| Compound | System | Method | Remark | Energy of the crystal that it was cut from relative to the bulk monoclinic (P21/c) phase [meV per cation] |
|---|---|---|---|---|
| unsupported (111) nanosheet comprising 5 cationic layers of c-ZrO₂ (Fm-3m) | with 1 HF taken up on each face per 45 Å² cell | PBEsol on r2SCAN+rVV10 geometries | not checked against measurements | 143.3 |